Simulation summary

## amorphous SiO2 with 4.1 OH per nm², carrying the product of O-H* + Mo(C6H6)2 → O-Mo(C6H6)(C6H6·H)*, H2 adsorbed, 1.45 nm² cell
ωB97M-V//r2SCAN+rVV10 results
remark: not checked against measurements; one patch of a glass that a learned potential made; the precursor's own reaction is doubtful; the slab has a lower form
molecular ΔE$_{ads}$ (negative for binding): -0.11 eV

## amorphous In-Ga oxide (In:Ga = 1:1), In atom (bonded to 6 O; 3.55 Å from the defect) at an O vacancy holding one H (charge +1; as H on metal; the missing O was bonded to 2 In and 1 Ga; nearest metals In at 1.8 Å, In at 2.0 Å, Ga at 2.8 Å, In at 3.6 Å and Ga at 3.7 Å)
HSE06 on r2SCAN geometries results
remark: such values missed their lab check, which had only other elements; a learned potential made the glass; includes a lasting rearrangement of the glass
C_Q(¹¹⁵In): -138 MHz

## ZnGaInO$_{4}$ in P2/m, No. 10, sulfur diffusing interstitially, with its cations ordered, path: the lowest for long-range travel along one line, charge 0
r²SCAN results
remark: a rival form or path lies close; not checked against measurements
migration volume (positive if pressure raises the barrier): 1.2 Å^3
strain derivative of the migration barrier for biaxial strain in the (001) plane (tensile positive): 62 meV/%
strain derivative of the migration barrier for uniaxial stress along [100] (tensile strain positive): 144 meV/%

## gas-phase dissociative ionization e⁻ + Cu(acac)(CO) → Cu(acac)⁺ + CO + 2 e⁻, acac: acetylacetonato
PBE0-D3(BJ)//ωB97X-D3(BJ) results
remark: not checked against measurements; the double hybrid and the other functionals disagree
thermodynamic threshold energy at 0 K: 9.12 eV

## bare Rh(111), N atom (bonded to 2 C and Zr, and to Rh of the surface; one of 3 alike) of intact adsorbed ZrCp(NMe2)3, coverage 1.01 per nm²
RPBE ΔSCF on r2SCAN+rVV10 geometries results
remark: its lab check passed, but had no case like this
binding energy E$_{b}$ of the nitrogen 1s level with respect to the Fermi energy after calibration to one experimental line: 398.73 eV

## a-In–Ga–Zn–O with cation ratio In:Ga:Zn = 1:3:6, Zn atom (bonded to 4 O; 2.47 Å from the defect) at interstitial H (charge -1; as a hydroxyl; nearest metals Zn at 2.5 Å, Zn at 2.5 Å, Zn at 2.6 Å, Zn at 2.8 Å and Zn at 3.0 Å)
r²SCAN results
remark: not checked against measurements; a learned potential made the glass; it may ionize in a larger cell; metals trap two of the electrons, and in HSE06 such forms are almost never as stable as charge +1; without the cell's charged background, about 0.2 eV higher per unit of positive charge; with the core hole its sign may differ
initial-state chemical shift of the Zn 1s binding energy from its mean in the defect-free film: -0.42 eV
initial-state Zn 1s core-level binding energy shift relative to the same atom in the defect-free structure: 0.24 eV

## an extra Zn atom in amorphous LaAlO3, charge +2, Fermi level at mid-gap, mean over cells' lowest sites
HSE06 on r2SCAN geometries results
remark: not checked against measurements; a learned potential made the glass
insertion energy relative to an isolated Zn atom: -1.64 eV

## unsupported w-GaN(0001) film (P6_3mc, 10 cation layers), bare
r2SCAN+rVV10 results
remark: not checked against measurements; the relaxation didn't fully converge; unsure, as the film's gap is nearly or fully closed in r2SCAN+rVV10
vacuum level on the side the polarization points toward minus that on the opposite side: -2.11 eV

## isolated neutral Sc–Lu diatomic system, lowest electronic state found, relative to the separate atoms
scalar-relativistic LDA results
remark: not checked against measurements
energy relative to the separated atoms at R = 0.3 Å: 8454.3 eV
energy relative to the separated atoms at R = 0.35 Å: 5624.7 eV
energy relative to the separated atoms at R = 0.4 Å: 3846.2 eV
energy relative to the separated atoms at R = 0.45 Å: 2671.9 eV
energy relative to the separated atoms at R = 0.5 Å: 1899.1 eV
energy relative to the separated atoms at R = 0.6 Å: 1030.5 eV

## gas-phase reaction V(NEtMe)4 + HF → VF(NEtMe)3 + HNEtMe
transition-state theory on PBE0-D3(BJ) results
remark: not checked against measurements; the reactants first form a complex; the barrier from the reactants' complex may be much higher
log10 of the pseudo-first-order rate coefficient (s⁻¹) at 200 °C under 100 Pa of the co-reactant: 5.4
log10 of the pseudo-first-order rate coefficient (s⁻¹) at 300 °C under 100 Pa of the co-reactant: 4.7
log10 of the pseudo-first-order rate coefficient (s⁻¹) at 400 °C under 100 Pa of the co-reactant: 4.3

## O_i in bcc W at the asymmetric Σ75 GB (3 $\bar{4}$ 0)/(2 $\bar{1}$1 10), 52.2°, site ranked 2 of 117 from the most stable by a learned potential, 0.66 solute atoms per nm²
r2SCAN + Landauer transport results
remark: this method missed its lab check on pure metals' clean boundaries
segregation-induced change in GB specific resistance: 0.015 fΩ m²
RA: 1.64 fΩ m²
average reflection probability R for electrons incident from the (3 $\bar{4}$ 0) grain: 57.0 %
average reflection probability R for electrons incident from the (2 $\bar{1}$1 10) grain: 57.4 %
area-normalised Landauer conductance, G/A: 0.3488 ×10¹⁵ S/m²

## symmetric tilt boundary on the (22$\bar{4}$7) plane of hcp ruthenium, rotation axis [1$\bar{1}$00]
PBEsol + Landauer transport results
remark: the same calculation in r2SCAN missed its lab check
RA: 0.719 fΩ m²
R̄: 55.7 %
area-normalised Landauer conductance, G/A: 0.7741 ×10¹⁵ S/m²

## a-InZnO (In:Zn = 2:1), O atom (bonded to 4 In; 3.18 Å from the defect) at an O vacancy (charge 0; the missing O was bonded to 3 In; nearest metals In at 1.4 Å, In at 2.1 Å, In at 2.4 Å, In at 3.3 Å and In at 3.3 Å)
LAK on r2SCAN geometries results
remark: such values missed their lab check; a learned potential made the glass
¹⁷O quadrupole coupling constant (C_Q): -1.89 MHz

## isolated neutral N–Al diatomic system, lowest electronic state found, relative to the separate atoms
scalar-relativistic PBE0 results
remark: not checked against measurements
energy relative to the separated atoms at R = 0.07 Å: 11770.5 eV
energy relative to the separated atoms at R = 0.1 Å: 6982.7 eV
energy relative to the separated atoms at R = 0.125 Å: 4903.3 eV
energy relative to the separated atoms at R = 0.15 Å: 3621.3 eV
energy relative to the separated atoms at R = 0.2 Å: 2194.5 eV
energy relative to the separated atoms at R = 0.25 Å: 1441.3 eV

## reactant-side complex (gas-phase ligand exchange, RhCl(PF3)2 + Al(CH3)3 → Rh(CH3)(PF3)2 + Al(CH3)2Cl), singlet
ωB97X-D3(BJ) results
distance between the Rh and Cl atoms whose bond is broken in the reaction: 2.32 Å
rhodium-chlorine bond order from Mayer analysis for the bond that the reaction breaks: 0.85
distance between the Al and C atoms whose bond is broken in the reaction: 2.17 Å
aluminum-carbon bond order from Mayer analysis for the bond that the reaction breaks: 0.48
rhodium–carbon distance for the bond that the reaction forms: 2.18 Å
MBO(Rh–C) for the bond formed during the reaction: 0.68

## ionizing electron–SeH(NH$_{2}$) collision producing SeH + NH$_{2}$⁺ + 2e in the gas phase
CCSD(T)//ωB97X-D3(BJ) results
remark: not checked against measurements
thermodynamic threshold energy at 0 K: 13.45 eV

## formation of OH* and adsorbed atomic carbon from COH* on Al-terminated gamma-TiAl(110)
rev-vdW-DF2 results
remark: not checked against measurements
reaction energy with each species adsorbed separately: -1.53 eV

## the aqueous cleavage of the Si-N bond of Si(NH2)2(OH)-NH2 (a cluster model of silicon nitride) by OH⁻, 3 further explicit waters, etchant at 1 mol/L, associative path
DLPNO-CCSD(T)/CBS//B3LYP-D4 plus ωB97M-V/SMD solvation results
remark: this method missed its lab check
ΔG(separated reactants → reactant complex) at 25 °C: 6.2 kJ mol⁻¹
G$_{rel}$ of the Si–O bond-forming, H-transfer transition state TS1 (25 °C, zero at separated reactants): 68.4 kJ mol⁻¹
relative free energy ΔG of the adduct IM1 at 25 °C (separated reactants taken as zero): 30.2 kJ mol⁻¹
G(TS2) − G(separated reactants) for H transfer at 25 °C: 42.9 kJ mol⁻¹
ΔG of the second intermediate vs. separated reactants (adduct, 25 °C): 18.0 kJ mol⁻¹
TS3 free energy vs. free reactants (Si-N bond rupture, 25 °C): 20.4 kJ mol⁻¹

## polar orthorhombic (Pca21) Hf$_{0.5}$Zr$_{0.5}$O$_{2}$ with Sn on 6.25% of the cation sites, stress-free, one quasi-random Hf15Zr15Sn2O64 cell
PBEsol results
remark: not checked against measurements
a: 5.248 Å
unit-cell edge b: 5.033 Å
lattice parameter c: 5.059 Å

## reversible dissociation of C$_{2}$H$_{3}$N$_{3}$(aq) to C$_{2}$H$_{2}$N$_{3}$⁻(aq) and H⁺(aq), ligand, in any protonation state: 1,2,3-triazole
PBE0-D3(BJ)/SMD//B3LYP-D4 with 12 explicit outer waters results
remark: the method's mean absolute error on like measurements is 1.6 log units
pKa value at 25 °C: 7.9

## hydroxylated monoclinic HfO$_{2}$ ($\bar{1}$11) facet with 2.3 terminal OH and 2.3 μ-OH groups per nm², surface Hf atom (bonded to 7 O; 1.8 Å below the adsorbate-free surface's top heavy atom) beside reacted acetic acid (split into C2H3O2 (on Hf) and H (on O)), coverage 0.76 per nm²
r2SCAN on r2SCAN+rVV10 geometries results
remark: other products may be lower
ground-state QTAIM charge of Hf: 2.66 e
q$_{Bader}$(Hf) with the core hole (hole charge included): 2.81 e

## Al(CH$_{3}$)$_{3}$_ads → Al(CH$_{3}$)$_{2}$_ads + CH$_{3}$_ads on CuAl$_{2}$(001) (θ phase, Al termination, 5.5 preadsorbed Cl/nm²), 1.46 nm² cell
RPBE//rev-vdW-DF2 results
remark: the surface itself rearranges; the layer rearranges into a higher form than its reference, and a lower one may exist
activation barrier relative to the adsorbed reactant: 0.92 eV
transition-state level on the energy profile, with the gas-phase reactant as zero: 0.98 eV

## Si, (N$_\text{Si}$–Au$_\text{Si}$) defect complex, charge -1, spin 1/2, about Cs symmetry, nucleus: Si with 3 Si at 2.31 to 2.35 Å and 1 Au at 2.38 Å, 2.38 Å from the atom with the most spin, mean of 2 alike
PBEsol on HSE06 geometries results
remark: the isotropic part lacks core polarization
Si-29 contact hyperfine constant: -75.2 MHz
axial component b of the ²⁹Si hyperfine tensor (A∥ = a + 2b): -16.7 MHz

## bare Ir(111), C atom (bonded to 3 H and C) of intact adsorbed acetic acid, coverage 0.98 per nm²
r2SCAN+rVV10 results
smallest bonded C–H distance: 1.08 Å
max. C-H bond distance: 1.09 Å
carbon–carbon bond length: 1.49 Å
height relative to the topmost heavy atom of the surface before adsorption: 4.5 Å